Relaxed structures from a DFT study of CH3N(CH2)CH2CH(CH3)O adsorbed on Al/Cu-terminated θ-CuAl2(101)

They can include metastable forms and reference structures, such as a clean host or a free molecule. Learned potentials proposed many of the starting structures, and made any amorphous part.

A slab (Al48C5Cu24H11NO), relaxed in rev-vdW-DF2 with the first 30 atoms held:
90
Lattice="12.0884 0 0 -3.0221 11.6434 0 0 0 25" pbc="T T F"
Al 3.979 2.763 6
Al 10.023 2.763 6
Al 0.957 6.644 6
Al 7.001 6.644 6
Al -2.065 10.525 6
Al 3.979 10.525 6
Cu 0 1.254 6.348
Cu 6.044 1.254 6.348
Cu 3.022 5.135 6.348
Cu 9.066 5.135 6.348
Cu 0 9.016 6.348
Cu 6.044 9.016 6.348
Al 0.957 3.626 6.696
Al 7.001 3.626 6.696
Al 3.979 7.507 6.696
Al 10.023 7.507 6.696
Al 0.957 11.388 6.696
Al 7.001 11.388 6.696
Al 2.065 1.235 7.896
Al 8.11 1.235 7.896
Al -0.957 5.116 7.896
Al 5.088 5.116 7.896
Al 2.065 8.997 7.896
Al 8.11 8.997 7.896
Cu 3.022 3.607 8.244
Cu 9.066 3.607 8.244
Cu 0 7.488 8.244
Cu 6.044 7.488 8.244
Cu 3.022 11.369 8.244
Cu 9.066 11.369 8.244
Al 5.087 2.101 8.602
Al 11.09 2.067 8.591
Al 2.069 5.963 8.611
Al 8.084 5.958 8.59
Al 5.033 9.826 8.601
Al -0.941 9.853 8.612
Al 0.942 3.575 9.723
Al 6.991 11.326 9.722
Al 0.974 11.375 9.734
Al 7.017 3.574 9.794
Al 10.034 7.436 9.755
Al 3.981 7.462 9.832
Cu 2.989 2.062 10.1
Cu -0.021 5.921 10.149
Cu 9.085 9.815 10.116
Cu 9.022 2.016 10.162
Cu 6.031 5.937 10.16
Cu 3.021 9.793 10.277
Al 7.083 8.266 10.443
Al 0.909 0.559 10.473
Al 4.033 4.35 10.478
Al 9.996 4.359 10.509
Al 0.914 8.292 10.499
Al 6.99 0.446 10.55
Al 2.062 5.747 11.596
Al 4.988 2 11.696
Al 11.046 1.989 11.683
Al 8.053 5.886 11.665
Al 5.164 9.626 11.721
Al -0.998 9.859 11.674
Cu 2.927 0.524 11.985
Cu -0.024 4.3 12.025
Cu 9.121 8.218 12.027
Cu 9.063 0.367 12.05
Cu 6.054 4.317 12.08
Cu 2.798 8.054 12.095
Al 1.686 2.617 12.326
Al -1.408 6.359 12.331
Al 4.839 6.501 12.342
Al 7.867 10.415 12.27
Al 1.726 10.642 12.299
Al 7.677 2.479 12.356
O 5.177 8.246 13.119
H 0.479 8.41 14.004
C 2.466 10.128 14.099
H 3.476 10.571 14.123
N 2.576 8.638 14.153
C 5.065 8.547 14.536
H 1.348 6.973 14.612
C 1.306 8.071 14.645
H 5.217 9.637 14.631
H 7.143 8.121 14.937
C 3.67 8.165 15.027
H 1.922 10.511 14.984
H 3.597 7.063 15.074
H 6.054 6.735 15.209
C 6.153 7.827 15.314
H 1.107 8.403 15.682
H 3.529 8.559 16.055
H 6.094 8.083 16.383

A slab (Al48C5Cu24H11NO), relaxed in rev-vdW-DF2 with the first 30 atoms held:
90
Lattice="12.0884 0 0 -3.0221 11.6434 0 0 0 25" pbc="T T F"
Al 3.979 2.763 6
Al 10.023 2.763 6
Al 0.957 6.644 6
Al 7.001 6.644 6
Al -2.065 10.525 6
Al 3.979 10.525 6
Cu 0 1.254 6.348
Cu 6.044 1.254 6.348
Cu 3.022 5.135 6.348
Cu 9.066 5.135 6.348
Cu 0 9.016 6.348
Cu 6.044 9.016 6.348
Al 0.957 3.626 6.696
Al 7.001 3.626 6.696
Al 3.979 7.507 6.696
Al 10.023 7.507 6.696
Al 0.957 11.388 6.696
Al 7.001 11.388 6.696
Al 2.065 1.235 7.896
Al 8.11 1.235 7.896
Al -0.957 5.116 7.896
Al 5.088 5.116 7.896
Al 2.065 8.997 7.896
Al 8.11 8.997 7.896
Cu 3.022 3.607 8.244
Cu 9.066 3.607 8.244
Cu 0 7.488 8.244
Cu 6.044 7.488 8.244
Cu 3.022 11.369 8.244
Cu 9.066 11.369 8.244
Al 5.044 2.065 8.568
Al 11.122 2.075 8.608
Al 2.06 5.968 8.595
Al 8.054 5.955 8.607
Al -0.961 9.858 8.592
Al 5.085 9.858 8.588
Al 7.022 3.536 9.7
Al 10.018 7.447 9.744
Al 3.995 7.486 9.739
Al 0.963 3.54 9.801
Al 0.966 11.339 9.799
Al 7.032 11.323 9.771
Cu 9.077 2.038 10.15
Cu -0.046 5.928 10.107
Cu 3.015 9.808 10.138
Cu 9.066 9.805 10.136
Cu 2.996 2.061 10.21
Cu 5.988 5.944 10.235
Al 4.01 4.357 10.429
Al 0.965 8.299 10.448
Al 7.115 0.425 10.482
Al 0.982 0.518 10.525
Al 10.053 4.359 10.517
Al 7.011 8.267 10.52
Al 5.147 1.934 11.499
Al 1.941 5.942 11.544
Al 8.097 5.887 11.617
Al -0.99 9.749 11.633
Al 11.167 2.031 11.696
Al 5.052 9.73 11.684
Cu 6.172 4.217 11.941
Cu 0.05 4.328 12.022
Cu 3.055 8.171 12.002
Cu 9.111 8.189 12.032
Cu 3.099 0.386 12.097
Cu 9.153 0.411 12.05
Al -1.345 6.391 12.339
Al 7.747 10.264 12.349
Al 7.781 2.462 12.353
Al 4.473 6.218 12.383
Al 1.692 10.217 12.363
Al 2.286 3.309 12.504
O 2.272 1.764 13.463
H 5.364 4.368 14.098
C 4.479 5.031 14.085
N 3.265 4.16 14.266
H 2.05 5.887 14.437
H 4.533 2.523 14.646
C 2.501 1.884 14.874
H 1.282 4.4 15.035
C 2.23 4.951 14.982
H 4.589 5.679 14.977
H 3.824 0.182 15.075
C 3.595 2.935 15.054
H 1.556 2.236 15.335
H -0.927 11.451 15.29
C 2.877 0.553 15.495
H 2.586 5.188 16
H 3.757 3.196 16.116
H 2.986 0.653 16.585

A slab (Al48C5Cu24H11NO), relaxed in rev-vdW-DF2 with the first 30 atoms held:
90
Lattice="12.0884 0 0 -3.0221 11.6434 0 0 0 25" pbc="T T F"
Al 3.979 2.763 6
Al 10.023 2.763 6
Al 0.957 6.644 6
Al 7.001 6.644 6
Al -2.065 10.525 6
Al 3.979 10.525 6
Cu 0 1.254 6.348
Cu 6.044 1.254 6.348
Cu 3.022 5.135 6.348
Cu 9.066 5.135 6.348
Cu 0 9.016 6.348
Cu 6.044 9.016 6.348
Al 0.957 3.626 6.696
Al 7.001 3.626 6.696
Al 3.979 7.507 6.696
Al 10.023 7.507 6.696
Al 0.957 11.388 6.696
Al 7.001 11.388 6.696
Al 2.065 1.235 7.896
Al 8.11 1.235 7.896
Al -0.957 5.116 7.896
Al 5.088 5.116 7.896
Al 2.065 8.997 7.896
Al 8.11 8.997 7.896
Cu 3.022 3.607 8.244
Cu 9.066 3.607 8.244
Cu 0 7.488 8.244
Cu 6.044 7.488 8.244
Cu 3.022 11.369 8.244
Cu 9.066 11.369 8.244
Al 5.062 2.075 8.581
Al 11.106 2.081 8.584
Al 2.078 5.975 8.599
Al 8.076 5.95 8.592
Al -0.967 9.844 8.598
Al 5.038 9.849 8.557
Al 7.039 3.525 9.709
Al 0.964 3.563 9.75
Al 10.027 7.435 9.749
Al 7.007 11.333 9.726
Al 0.947 11.363 9.731
Al 3.999 7.493 9.763
Cu 2.989 2.031 10.117
Cu 9.057 2.035 10.138
Cu -0.025 5.922 10.134
Cu 9.048 9.797 10.128
Cu 6.03 5.898 10.185
Cu 2.953 9.843 10.217
Al 0.921 0.519 10.483
Al 6.994 0.511 10.501
Al 4.024 4.273 10.489
Al 10.029 4.362 10.502
Al 7.048 8.205 10.505
Al 0.969 8.264 10.506
Al 5.133 9.807 11.423
Al 2.041 5.84 11.525
Al 8.074 5.846 11.647
Al -1.036 9.783 11.628
Al 4.99 1.895 11.719
Al 11.069 2.01 11.666
Cu 6.119 4.158 11.935
Cu 9.118 0.415 12.017
Cu 2.942 0.455 12.001
Cu 0.022 4.313 12.025
Cu 3.149 8.169 12.018
Cu 9.096 8.176 12.028
Al 4.688 6.281 12.247
Al 1.648 2.53 12.34
Al -1.376 6.371 12.336
Al 7.743 10.284 12.312
Al 1.574 10.387 12.334
Al 7.716 2.422 12.374
O 4.992 6.356 13.943
N 3.097 8.58 14.09
H 0.983 8.678 14.107
C 1.834 9.379 14.083
H 4.205 10.379 14.057
H 2.178 6.731 14.452
H 5.158 8.925 14.479
C 4.189 9.426 14.606
C 2.954 7.359 14.925
H 1.767 10 14.999
H 3.247 4.617 15.056
C 4.242 6.542 15.123
C 3.891 5.191 15.742
H 4.023 9.65 15.678
H 4.894 7.091 15.831
H 4.809 4.614 15.918
H 2.583 7.656 15.927
H 3.362 5.314 16.7

A slab (Al48C5Cu24H11NO), relaxed in rev-vdW-DF2 with the first 30 atoms held:
90
Lattice="12.0884 0 0 -3.0221 11.6434 0 0 0 25" pbc="T T F"
Al 3.979 2.763 6
Al 10.023 2.763 6
Al 0.957 6.644 6
Al 7.001 6.644 6
Al -2.065 10.525 6
Al 3.979 10.525 6
Cu 0 1.254 6.348
Cu 6.044 1.254 6.348
Cu 3.022 5.135 6.348
Cu 9.066 5.135 6.348
Cu 0 9.016 6.348
Cu 6.044 9.016 6.348
Al 0.957 3.626 6.696
Al 7.001 3.626 6.696
Al 3.979 7.507 6.696
Al 10.023 7.507 6.696
Al 0.957 11.388 6.696
Al 7.001 11.388 6.696
Al 2.065 1.235 7.896
Al 8.11 1.235 7.896
Al -0.957 5.116 7.896
Al 5.088 5.116 7.896
Al 2.065 8.997 7.896
Al 8.11 8.997 7.896
Cu 3.022 3.607 8.244
Cu 9.066 3.607 8.244
Cu 0 7.488 8.244
Cu 6.044 7.488 8.244
Cu 3.022 11.369 8.244
Cu 9.066 11.369 8.244
Al 5.063 2.085 8.607
Al 11.087 2.062 8.617
Al 2.053 5.959 8.595
Al 8.109 5.981 8.578
Al -1 9.835 8.576
Al 5.062 9.843 8.58
Al 0.94 3.574 9.715
Al 6.998 3.604 9.7
Al 3.984 7.462 9.734
Al 0.956 11.325 9.681
Al 7.007 11.308 9.718
Al 10.037 7.45 9.757
Cu -0.018 5.916 10.14
Cu 6.036 5.946 10.098
Cu 2.998 9.808 10.143
Cu 9.039 9.801 10.147
Cu 3.04 2.062 10.226
Cu 9.007 2.057 10.207
Al 0.948 0.519 10.53
Al 3.993 4.38 10.471
Al 10.049 4.37 10.521
Al 0.961 8.235 10.485
Al 7.017 8.25 10.495
Al 6.83 0.555 10.602
Al 8.059 5.853 11.646
Al -1.032 9.7 11.642
Al 5.04 9.725 11.605
Al 11.142 2.024 11.687
Al 2.009 5.88 11.659
Cu 3.039 0.318 11.911
Cu 9.097 0.368 11.946
Cu 6.032 4.351 11.924
Cu 3.037 8.169 12.022
Cu 9.072 8.164 12.039
Cu 0.033 4.316 12.053
Al 7.677 2.618 12.305
Al 2.032 2.995 12.33
Al -1.35 6.398 12.347
Al 4.742 6.45 12.291
Al 1.627 10.215 12.289
Al 4.885 2.077 12.43
Al 7.709 10.254 12.351
O 3.405 2.708 13.552
C 7.308 2.033 14.237
N 5.811 1.853 14.382
H 7.791 1.073 14.469
H 5.593 3.923 14.618
H 2.973 11.402 14.574
H 3.454 5.146 14.798
C 3.677 2.995 14.949
H 7.667 2.767 14.978
H 4.437 0.404 15.126
C 5.518 0.595 15.103
C 5.2 3.006 15.09
H 1.965 4.285 15.275
C 3.058 4.308 15.392
H 3.241 2.167 15.535
H 5.914 0.644 16.133
H 5.496 3.002 16.156
H 3.287 4.491 16.453

A slab (Al48C5Cu24H11NO), relaxed in rev-vdW-DF2 with the first 30 atoms held:
90
Lattice="12.0884 0 0 -3.0221 11.6434 0 0 0 25" pbc="T T F"
Al 3.979 2.763 6
Al 10.023 2.763 6
Al 0.957 6.644 6
Al 7.001 6.644 6
Al -2.065 10.525 6
Al 3.979 10.525 6
Cu 0 1.254 6.348
Cu 6.044 1.254 6.348
Cu 3.022 5.135 6.348
Cu 9.066 5.135 6.348
Cu 0 9.016 6.348
Cu 6.044 9.016 6.348
Al 0.957 3.626 6.696
Al 7.001 3.626 6.696
Al 3.979 7.507 6.696
Al 10.023 7.507 6.696
Al 0.957 11.388 6.696
Al 7.001 11.388 6.696
Al 2.065 1.235 7.896
Al 8.11 1.235 7.896
Al -0.957 5.116 7.896
Al 5.088 5.116 7.896
Al 2.065 8.997 7.896
Al 8.11 8.997 7.896
Cu 3.022 3.607 8.244
Cu 9.066 3.607 8.244
Cu 0 7.488 8.244
Cu 6.044 7.488 8.244
Cu 3.022 11.369 8.244
Cu 9.066 11.369 8.244
Al 5.084 2.082 8.597
Al 11.132 2.087 8.591
Al 2.086 5.979 8.6
Al 8.089 5.952 8.58
Al -0.975 9.838 8.576
Al 5.061 9.839 8.578
Al 10.02 7.432 9.721
Al 7.019 11.325 9.747
Al 0.972 3.573 9.755
Al 7.028 3.567 9.754
Al 0.932 11.338 9.774
Al 3.994 7.459 9.851
Cu 9.083 2.049 10.129
Cu 3.017 2.071 10.115
Cu -0.002 5.912 10.118
Cu 6.043 5.91 10.134
Cu 3.01 9.818 10.19
Cu 9.074 9.815 10.165
Al 0.988 0.488 10.513
Al 7.041 0.516 10.494
Al 4.03 4.361 10.488
Al 10.032 4.397 10.504
Al 1.04 8.22 10.477
Al 7.05 8.213 10.499
Al 5.116 9.772 11.522
Al 2.061 5.851 11.611
Al -0.957 9.585 11.602
Al 5.095 2.017 11.674
Al 11.11 2.019 11.653
Al 8.073 5.874 11.667
Cu 9.131 0.441 12.019
Cu 3.066 0.627 12.016
Cu 6.106 4.295 12.044
Cu 0.011 4.351 12.033
Cu 9.079 8.175 12.039
Cu 3.095 8.22 12.177
Al 1.662 2.615 12.339
Al 7.796 2.561 12.322
Al -1.298 6.469 12.312
Al 7.714 10.269 12.336
Al 1.891 10.506 12.328
Al 4.714 6.323 12.355
O 0.074 10.273 13.063
C 2.681 8.86 14.076
H 4.442 10.86 14.106
N 2.394 10.348 14.25
H 1.824 8.289 14.457
C -0.051 10.064 14.501
H -2.201 10.266 14.617
H 6.412 0.506 14.743
H 3.558 8.608 14.69
H -0.109 8.971 14.65
H 1.721 0.157 14.807
C 3.579 11.066 14.755
C -1.299 10.726 15.047
C 1.225 10.634 15.114
H 4.156 0.088 15.187
H 3.811 10.732 15.781
H 1.389 10.22 16.125
H -1.341 10.605 16.141
